Computed values

We ran HSE06, intrinsic part, bands filled at 300 K on Sc1 Se1 Te1 [Cmcm, orthorhombic] and found that its intrinsic spin Hall conductivity calculated with HSE06 is 16 ħ/e S/cm and its HSE06 spin Hall conductivity with spin polarization parallel to the spin current is 20 ħ/e S/cm.
When Hf1 Ir2 Si1 [Pnma, orthorhombic] is calculated with HSE06, intrinsic part, bands filled at 300 K, the intrinsic spin Hall conductivity calculated with HSE06 is 126 ħ/e S/cm and the HSE06 spin Hall conductivity with spin polarization parallel to the spin current is 128 ħ/e S/cm.
When As1 In1 Te3 [P21/m, monoclinic] is calculated with HSE06, intrinsic part, bands filled at 300 K, the intrinsic spin Hall conductivity calculated with HSE06 is -3 ħ/e S/cm and the HSE06 spin Hall conductivity with spin polarization parallel to the spin current is 5 ħ/e S/cm.